Simulation summary

compound; system; method; remark; initial-state oxygen 1s core-electron binding energy minus its mean value in the film without defects [eV]; initial-state O 1s core-level binding energy shift relative to the same atom in the defect-free structure [eV]
non-crystalline In–Ga–Zn oxide with [In]:[Ga]:[Zn] = 2:1:3; "O atom (neighbours Ga at 1.88 Å (which has 4 O), Zn at 1.98 Å (4 O), Zn at 2.12 Å (3 O), In at 2.29 Å (6 O); 2.55 Å from the defect) at an O vacancy holding two H (charge 0; as two H on metals; the missing O was bonded to 1 In, 1 Ga and 2 Zn; nearest metals Ga at 1.9 Å, Zn at 2.1 Å, Zn at 2.1 Å, In at 2.4 Å and Zn at 3.3 Å)"; r²SCAN; "not checked against measurements; a learned potential made the glass; with the core hole its sign may differ"; 0.35; -0.31
amorphous Ga-Zn mixed oxide with a molar Ga-to-Zn ratio of 1:2; "O atom (bonded to 1 Ga and 2 Zn; 3.64 Å from the defect) at interstitial H (charge +1; as a hydroxyl; nearest metals Ga at 2.4 Å, Zn at 2.5 Å, Zn at 2.6 Å, Ga at 2.8 Å and Zn at 3.1 Å)"; r²SCAN; "not checked against measurements; a learned potential made the glass; without the cell's charged background, about 0.2 eV higher per unit of positive charge; with the core hole its sign may differ"; -0.24; 0.15
amorphous In2O3; "O atom (bonded to 4 In; 2.79 Å from the defect) at interstitial H (charge +1; as a hydroxyl; nearest metals In at 2.5 Å, In at 2.6 Å, In at 2.7 Å, In at 2.7 Å and In at 2.7 Å)"; r²SCAN; "not checked against measurements; a learned potential made the glass; without the cell's charged background, about 0.2 eV higher per unit of positive charge; with the core hole its sign may differ"; 0.07; 0.08
amorphous In-Ga-Zn oxide (In:Ga:Zn = 2:1:2); "O atom (bonded to 3 In and 1 Zn; 3.11 Å from the defect) at an O vacancy (charge 0; the missing O was bonded to 3 In; nearest metals In at 1.8 Å, In at 1.9 Å, In at 2.5 Å, In at 3.2 Å and Zn at 3.5 Å)"; r²SCAN; "not checked against measurements; a learned potential made the glass; with the core hole its sign may differ"; -0.02; -0.14
amorphous In-Ga-Zn oxide (In:Ga:Zn = 10:1:1); "O atom (bonded to 2 In and 1 Ga; 3.75 Å from the defect) at interstitial H (charge -1; as a hydroxyl; nearest metals In at 2.4 Å, In at 2.5 Å, In at 2.5 Å, In at 2.6 Å and In at 3.1 Å)"; r²SCAN; "not checked against measurements; a learned potential made the glass; it may ionize in a larger cell; metals trap two of the electrons, and in HSE06 such forms are almost never as stable as charge +1; includes a lasting rearrangement of the glass; without the cell's charged background, about 0.2 eV higher per unit of positive charge; with the core hole its sign may differ"; 0.40; 0.24
amorphous In-Ga-Zn oxide (In:Ga:Zn = 3:1:1); "O atom (bonded to 3 In and 1 Zn; 3.55 Å from the defect) at interstitial H (charge -1; as a hydroxyl; nearest metals In at 2.5 Å, Zn at 2.7 Å, In at 2.7 Å, In at 2.8 Å and In at 3.1 Å)"; r²SCAN; "not checked against measurements; a learned potential made the glass; it may ionize in a larger cell; metals trap two of the electrons, and in HSE06 such forms are almost never as stable as charge +1; includes a lasting rearrangement of the glass; without the cell's charged background, about 0.2 eV higher per unit of positive charge; with the core hole its sign may differ"; 0.06; 0.13
amorphous InGaZnO4; "O atom (bonded to 1 In, 2 Ga and 1 Zn; 4.00 Å from the defect) at interstitial H (charge -1; as a hydroxyl; nearest metals Zn at 2.3 Å, Ga at 2.3 Å, Ga at 2.5 Å, Ga at 2.6 Å and Zn at 2.9 Å)"; r²SCAN; "not checked against measurements; a learned potential made the glass; it may ionize in a larger cell; metals trap two of the electrons, and in HSE06 such forms are almost never as stable as charge +1; without the cell's charged background, about 0.2 eV higher per unit of positive charge; with the core hole its sign may differ"; -0.05; 0.13
amorphous In-Ga-Zn oxide (In:Ga:Zn = 5:1:6); "O atom (bonded to 1 In and 3 Zn; 3.23 Å from the defect) at an O vacancy holding two H (charge 0; as two H on metals; the missing O was bonded to 2 In and 1 Ga; nearest metals Ga at 1.8 Å, In at 2.1 Å, Zn at 3.0 Å, In at 3.2 Å and Zn at 3.4 Å)"; r²SCAN; "not checked against measurements; a learned potential made the glass; includes a lasting rearrangement of the glass; with the core hole its sign may differ"; 0.63; 0.28
non-crystalline In–Ga–Zn oxide with [In]:[Ga]:[Zn] = 1:1:2; "O atom (bonded to 1 In, 1 Ga and 2 Zn; 2.65 Å from the defect) at an O vacancy (charge 0; the missing O was bonded to 1 In, 1 Ga and 1 Zn; nearest metals Ga at 1.4 Å, In at 1.8 Å, Zn at 2.4 Å, Zn at 3.2 Å and Zn at 3.3 Å)"; r²SCAN; "not checked against measurements; a learned potential made the glass; with the core hole its sign may differ"; 0.50; 0.25
non-crystalline In–Ga–Zn oxide with [In]:[Ga]:[Zn] = 4:1:1; "O atom (bonded to 4 In; 3.42 Å from the defect) at an O vacancy (charge 0; the missing O was bonded to 3 In; nearest metals In at 1.5 Å, In at 1.9 Å, In at 2.9 Å, In at 3.5 Å and In at 3.7 Å)"; r²SCAN; "not checked against measurements; a learned potential made the glass; the structure isn't a minimum in HSE06; with the core hole its sign may differ"; 0.67; -0.05
non-crystalline In–Ga–Zn oxide with [In]:[Ga]:[Zn] = 2:2:1; "O atom (bonded to 1 In, 1 Ga and 1 Zn; 3.41 Å from the defect) at interstitial H (charge +1; as a hydroxyl; nearest metals Ga at 2.2 Å, Ga at 2.5 Å, Ga at 2.7 Å, In at 2.8 Å and Ga at 3.3 Å)"; r²SCAN; "not checked against measurements; a learned potential made the glass; without the cell's charged background, about 0.2 eV higher per unit of positive charge; with the core hole its sign may differ"; -0.21; 0.20
amorphous In-Ga mixed oxide with a molar In-to-Ga ratio of 3:1; "O atom (bonded to 2 In and 2 Ga; to 1 In and 2 Ga without the defect; 2.63 Å from the defect) at interstitial H (charge -1; as H on metal; nearest metals Ga at 1.5 Å, Ga at 3.0 Å, In at 3.0 Å, Ga at 3.1 Å and Ga at 3.2 Å)"; r²SCAN; "not checked against measurements; a learned potential made the glass; usually not the lowest form at this charge; without the cell's charged background, about 0.2 eV higher per unit of positive charge; with the core hole its sign may differ"; 0.54; 0.12
non-crystalline In–Ga–Zn oxide with [In]:[Ga]:[Zn] = 1:3:6; "O atom (bonded to 2 Ga and 2 Zn; 2.79 Å from the defect) at interstitial H (charge -1; as H on metal; nearest metals Zn at 1.6 Å, Ga at 2.4 Å, Zn at 2.8 Å, Zn at 2.9 Å and Zn at 3.0 Å)"; r²SCAN; "not checked against measurements; a learned potential made the glass; usually not the lowest form at this charge; without the cell's charged background, about 0.2 eV higher per unit of positive charge; with the core hole its sign may differ"; 0.50; 0.02
non-crystalline In–Ga–Zn oxide with [In]:[Ga]:[Zn] = 5:1:3; "O atom (bonded to 2 In and 1 Ga; 2.64 Å from the defect) at an O vacancy holding two H (charge 0; as two H on metals; the missing O was bonded to 2 In and 1 Zn; nearest metals In at 2.1 Å, In at 2.1 Å, Zn at 2.2 Å, In at 3.2 Å and Zn at 3.2 Å)"; r²SCAN; "not checked against measurements; a learned potential made the glass; with the core hole its sign may differ"; -0.25; -0.05
non-crystalline In–Ga–Zn oxide with [In]:[Ga]:[Zn] = 2:3:1; "O atom (bonded to 3 In and 1 Zn; 2.81 Å from the defect) at an O vacancy holding two H (charge 0; as two H on metals; the missing O was bonded to 2 In, 1 Ga and 1 Zn; nearest metals In at 1.8 Å, Ga at 2.1 Å, Zn at 2.4 Å, In at 2.4 Å and In at 3.4 Å)"; r²SCAN; "not checked against measurements; a learned potential made the glass; with the core hole its sign may differ"; 0.01; 0.22
non-crystalline In–Ga–Zn oxide with [In]:[Ga]:[Zn] = 1:3:2; "O atom (bonded to 2 In, 1 Ga and 1 Zn; 3.79 Å from the defect) at an O vacancy holding one H (charge +1; as H on metal; the missing O was bonded to 1 In, 1 Ga and 1 Zn; nearest metals Zn at 1.7 Å, Ga at 2.0 Å, In at 2.6 Å, Ga at 3.1 Å and Ga at 3.2 Å)"; r²SCAN; "not checked against measurements; a learned potential made the glass; without the cell's charged background, about 0.2 eV higher per unit of positive charge; with the core hole its sign may differ"; 0.33; 0.20